Computed values

hcp lutetium
functional: DFT-PBE
ρλ figure of merit for c-axis transport: 5.799 10⁻¹⁶ Ω m²

NaAlSi in P4/nmm, +2% biaxial strain in the (001) plane
functional: DFT-PBEsol
remark: doubtful
ρλ figure of merit for c-axis transport: 824.3 10⁻¹⁶ Ω m²